Simulation summary

SCAN+rVV10 gives HfZr2PtS8 (space group P2/m) a theoretical E_gap of 1.31 eV. revPBE0 predicts that Cs2Mg2KTlTe4 (space group Cm) ([100]–[010] shear strain: +1.5%) has a theoretical E_gap of 3.11 eV. DFT-LDA predicts that Ga5Al3Se5S3 (space group P3m1) (pressure: 4.5 GPa) has a theoretical E_gap of 0.56 eV. HSE06@PBE predicts that BaAl2ZrO6 (space group I-42m) has a theoretical E_gap of 4.75 eV.